formula & case & method & result \\
\hline
an isolated pair of neutral B and Tc atoms & lowest electronic state found, spin-unrestricted & scalar-relativistic r2SCAN & expectation value of S² (0.125 Å apart) 0.00; expectation value of S² (0.15 Å apart) 0.00; expectation value of S² (0.2 Å apart) 0.00; expectation value of S² (0.25 Å apart) 0.00; expectation value of S² (0.3 Å apart) 0.00; expectation value of S² (0.35 Å apart) 0.00 \\
an isolated pair of neutral Li and Na atoms & lowest electronic state found, spin-unrestricted & scalar-relativistic r2SCAN & expectation value of S² (1.2 Å apart) 0.00; expectation value of S² (1.3 Å apart) 0.00; expectation value of S² (1.4 Å apart) 0.00; expectation value of S² (1.5 Å apart) 0.00; expectation value of S² (1.6 Å apart) 0.00; expectation value of S² (1.8 Å apart) 0.00 \\
silicon–tungsten neutral-atom pair in isolation & lowest electronic state found, spin-unrestricted & scalar-relativistic r2SCAN & expectation value of S² (1.2 Å apart) 2.01; expectation value of S² (1.3 Å apart) 6.02; expectation value of S² (1.4 Å apart) 6.02; expectation value of S² (1.5 Å apart) 6.03; expectation value of S² (1.6 Å apart) 6.04; expectation value of S² (1.8 Å apart) 6.07 \\
hydrogen–antimony neutral-atom pair in isolation & lowest electronic state found, spin-unrestricted & scalar-relativistic r2SCAN & expectation value of S² (0.05 Å apart) 2.01; expectation value of S² (0.07 Å apart) 2.01; expectation value of S² (0.1 Å apart) 2.01; expectation value of S² (0.125 Å apart) 2.01; expectation value of S² (0.15 Å apart) 2.01; expectation value of S² (0.2 Å apart) 2.01 \\
selenium–yttrium neutral-atom pair in isolation & lowest electronic state found, spin-unrestricted & scalar-relativistic r2SCAN & expectation value of S² (0.3 Å apart) 0.76; expectation value of S² (0.35 Å apart) 0.75; expectation value of S² (0.4 Å apart) 0.75; expectation value of S² (0.45 Å apart) 0.75; expectation value of S² (0.5 Å apart) 0.75; expectation value of S² (0.6 Å apart) 0.75 \\
an isolated pair of neutral Tc and In atoms & lowest electronic state found, spin-unrestricted & scalar-relativistic r2SCAN & expectation value of S² (0.8 Å apart) 0.00; expectation value of S² (0.9 Å apart) 0.00; expectation value of S² (1 Å apart) 0.00; expectation value of S² (1.1 Å apart) 0.00; expectation value of S² (1.2 Å apart) 0.00; expectation value of S² (1.3 Å apart) 0.00 \\
calcium–iron neutral-atom pair in isolation & lowest electronic state found, spin-unrestricted & scalar-relativistic r2SCAN & expectation value of S² (1.1 Å apart) 0.00; expectation value of S² (1.2 Å apart) 0.00; expectation value of S² (1.3 Å apart) 0.00; expectation value of S² (1.4 Å apart) 2.01; expectation value of S² (1.5 Å apart) 2.03; expectation value of S² (1.6 Å apart) 2.05 \\
an isolated pair of neutral Na and I atoms & lowest electronic state found, spin-unrestricted & scalar-relativistic r2SCAN & expectation value of S² (0.5 Å apart) 2.01; expectation value of S² (0.6 Å apart) 0.00; expectation value of S² (0.7 Å apart) 0.00; expectation value of S² (0.8 Å apart) 0.00; expectation value of S² (0.9 Å apart) 0.00; expectation value of S² (1 Å apart) 0.00 \\
scandium–antimony neutral-atom pair in isolation & lowest electronic state found, spin-unrestricted & scalar-relativistic r2SCAN & expectation value of S² (0.25 Å apart) 2.01; expectation value of S² (0.3 Å apart) 2.01; expectation value of S² (0.35 Å apart) 2.01; expectation value of S² (0.4 Å apart) 0.00; expectation value of S² (0.45 Å apart) 0.00; expectation value of S² (0.5 Å apart) 2.01 \\
an isolated pair of neutral Pt and Au atoms & lowest electronic state found, spin-unrestricted & scalar-relativistic r2SCAN & expectation value of S² (1 Å apart) 0.76; expectation value of S² (1.1 Å apart) 0.86; expectation value of S² (1.2 Å apart) 3.76; expectation value of S² (1.3 Å apart) 1.54; expectation value of S² (1.4 Å apart) 0.76; expectation value of S² (1.5 Å apart) 0.76 \\
cobalt–lutetium neutral-atom pair in isolation & lowest electronic state found, spin-unrestricted & scalar-relativistic r2SCAN & expectation value of S² (1.3 Å apart) 0.22; expectation value of S² (1.4 Å apart) 0.19; expectation value of S² (1.5 Å apart) 0.12; expectation value of S² (1.6 Å apart) 0.00; expectation value of S² (1.8 Å apart) 0.00; expectation value of S² (2 Å apart) 2.15 \\
iron–tellurium neutral-atom pair in isolation & lowest electronic state found, spin-unrestricted & scalar-relativistic r2SCAN & expectation value of S² (1.3 Å apart) 6.01; expectation value of S² (1.4 Å apart) 6.01; expectation value of S² (1.5 Å apart) 2.07; expectation value of S² (1.6 Å apart) 6.03; expectation value of S² (1.8 Å apart) 6.04; expectation value of S² (2 Å apart) 6.05 \\
helium–iron neutral-atom pair in isolation & lowest electronic state found, spin-unrestricted & scalar-relativistic r2SCAN & expectation value of S² (0.25 Å apart) 2.01; expectation value of S² (0.3 Å apart) 2.01; expectation value of S² (0.35 Å apart) 2.01; expectation value of S² (0.4 Å apart) 2.01; expectation value of S² (0.45 Å apart) 2.01; expectation value of S² (0.5 Å apart) 2.01 \\
selenium–osmium neutral-atom pair in isolation & lowest electronic state found, spin-unrestricted & scalar-relativistic r2SCAN & expectation value of S² (0.35 Å apart) 2.01; expectation value of S² (0.4 Å apart) 2.01; expectation value of S² (0.45 Å apart) 2.04; expectation value of S² (0.5 Å apart) 2.03; expectation value of S² (0.6 Å apart) 2.01; expectation value of S² (0.7 Å apart) 2.01 \\
an isolated pair of neutral Cd and W atoms & lowest electronic state found, spin-unrestricted & scalar-relativistic r2SCAN & expectation value of S² (2.6 Å apart) 12.02 \\
silver–tantalum neutral-atom pair in isolation & lowest electronic state found, spin-unrestricted & scalar-relativistic r2SCAN & expectation value of S² (0.4 Å apart) 6.01; expectation value of S² (0.45 Å apart) 6.01; expectation value of S² (0.5 Å apart) 6.01; expectation value of S² (0.6 Å apart) 12; expectation value of S² (0.7 Å apart) 12; expectation value of S² (0.8 Å apart) 6.04 \\
cadmium–xenon neutral-atom pair in isolation & lowest electronic state found, spin-unrestricted & scalar-relativistic r2SCAN & expectation value of S² (0.8 Å apart) 2.08; expectation value of S² (0.9 Å apart) 0.00; expectation value of S² (1 Å apart) 0.00; expectation value of S² (1.1 Å apart) 0.00; expectation value of S² (1.2 Å apart) 0.00; expectation value of S² (1.3 Å apart) 0.00 \\
selenium–rhodium neutral-atom pair in isolation & lowest electronic state found, spin-unrestricted & scalar-relativistic r2SCAN & expectation value of S² (0.3 Å apart) 1.77; expectation value of S² (0.35 Å apart) 0.75; expectation value of S² (0.4 Å apart) 0.75; expectation value of S² (0.45 Å apart) 0.76; expectation value of S² (0.5 Å apart) 0.76; expectation value of S² (0.6 Å apart) 0.76 \\
potassium–bismuth neutral-atom pair in isolation & lowest electronic state found, spin-unrestricted & scalar-relativistic r2SCAN & expectation value of S² (2.2 Å apart) 0.00; expectation value of S² (2.4 Å apart) 2.01; expectation value of S² (2.6 Å apart) 2.01; expectation value of S² (2.8 Å apart) 2.02; expectation value of S² (3 Å apart) 2.02 \\
selenium–mercury neutral-atom pair in isolation & lowest electronic state found, spin-unrestricted & scalar-relativistic r2SCAN & expectation value of S² (0.35 Å apart) 1.00; expectation value of S² (0.4 Å apart) 2.00; expectation value of S² (0.45 Å apart) 2.02; expectation value of S² (0.5 Å apart) 0.00; expectation value of S² (0.6 Å apart) 0.77; expectation value of S² (0.7 Å apart) 0.71 \\
cobalt–thallium neutral-atom pair in isolation & lowest electronic state found, spin-unrestricted & scalar-relativistic r2SCAN & expectation value of S² (2.4 Å apart) 2.14 \\
calcium–palladium neutral-atom pair in isolation & lowest electronic state found, spin-unrestricted & scalar-relativistic r2SCAN & expectation value of S² (1.2 Å apart) 0.00; expectation value of S² (1.3 Å apart) 0.00; expectation value of S² (1.4 Å apart) 0.00; expectation value of S² (1.5 Å apart) 0.00; expectation value of S² (1.6 Å apart) 0.00; expectation value of S² (1.8 Å apart) 0.00 \\
titanium–bismuth neutral-atom pair in isolation & lowest electronic state found, spin-unrestricted & scalar-relativistic r2SCAN & expectation value of S² (1.3 Å apart) 3.79; expectation value of S² (1.4 Å apart) 3.79; expectation value of S² (1.5 Å apart) 3.79; expectation value of S² (1.6 Å apart) 3.78; expectation value of S² (1.8 Å apart) 3.79; expectation value of S² (2 Å apart) 3.82 \\
magnesium–osmium neutral-atom pair in isolation & lowest electronic state found, spin-unrestricted & scalar-relativistic r2SCAN & expectation value of S² (1.2 Å apart) 0.00; expectation value of S² (1.3 Å apart) 0.00; expectation value of S² (1.4 Å apart) 2.01; expectation value of S² (1.5 Å apart) 2.03; expectation value of S² (1.6 Å apart) 2.07; expectation value of S² (1.8 Å apart) 2.11 \\
beryllium–tungsten neutral-atom pair in isolation & lowest electronic state found, spin-unrestricted & scalar-relativistic r2SCAN & expectation value of S² (1.6 Å apart) 2.14; expectation value of S² (1.8 Å apart) 12.01; expectation value of S² (2 Å apart) 12.01; expectation value of S² (2.2 Å apart) 12.02 \\
bromine–xenon neutral-atom pair in isolation & lowest electronic state found, spin-unrestricted & scalar-relativistic r2SCAN & expectation value of S² (2.2 Å apart) 0.75; expectation value of S² (2.4 Å apart) 0.75; expectation value of S² (2.6 Å apart) 0.75; expectation value of S² (2.8 Å apart) 0.75; expectation value of S² (3 Å apart) 0.75 \\
phosphorus–gallium neutral-atom pair in isolation & lowest electronic state found, spin-unrestricted & scalar-relativistic r2SCAN & expectation value of S² (1.1 Å apart) 0.00; expectation value of S² (1.2 Å apart) 0.00; expectation value of S² (1.3 Å apart) 0.00; expectation value of S² (1.4 Å apart) 0.00; expectation value of S² (1.5 Å apart) 0.00; expectation value of S² (1.6 Å apart) 0.00 \\
an isolated pair of neutral Na and Al atoms & lowest electronic state found, spin-unrestricted & scalar-relativistic r2SCAN & expectation value of S² (0.35 Å apart) 0.00; expectation value of S² (0.4 Å apart) 0.00; expectation value of S² (0.45 Å apart) 0.00; expectation value of S² (0.5 Å apart) 0.00; expectation value of S² (0.6 Å apart) 2.02; expectation value of S² (0.7 Å apart) 2.01 \\
zinc–bismuth neutral-atom pair in isolation & lowest electronic state found, spin-unrestricted & scalar-relativistic r2SCAN & expectation value of S² (1.4 Å apart) 0.76; expectation value of S² (1.5 Å apart) 0.76; expectation value of S² (1.6 Å apart) 0.76; expectation value of S² (1.8 Å apart) 0.76; expectation value of S² (2 Å apart) 0.76; expectation value of S² (2.2 Å apart) 0.76 \\
neon–mercury neutral-atom pair in isolation & lowest electronic state found, spin-unrestricted & scalar-relativistic r2SCAN & expectation value of S² (1.2 Å apart) 0.00; expectation value of S² (1.3 Å apart) 0.00; expectation value of S² (1.4 Å apart) 0.00; expectation value of S² (1.5 Å apart) 0.00; expectation value of S² (1.6 Å apart) 0.00; expectation value of S² (1.8 Å apart) 0.00 \\
beryllium–zirconium neutral-atom pair in isolation & lowest electronic state found, spin-unrestricted & scalar-relativistic r2SCAN & expectation value of S² (0.1 Å apart) 6.00; expectation value of S² (0.125 Å apart) 2.00; expectation value of S² (0.15 Å apart) 2.00; expectation value of S² (0.2 Å apart) 1.00; expectation value of S² (0.25 Å apart) 2.00; expectation value of S² (0.3 Å apart) 2.00 \\
an isolated pair of neutral Na and Mn atoms & lowest electronic state found, spin-unrestricted & scalar-relativistic r2SCAN & expectation value of S² (0.45 Å apart) 2.07; expectation value of S² (0.5 Å apart) 2.08; expectation value of S² (0.6 Å apart) 2.05; expectation value of S² (0.7 Å apart) 2.01; expectation value of S² (0.8 Å apart) 2.01; expectation value of S² (0.9 Å apart) 2.02 \\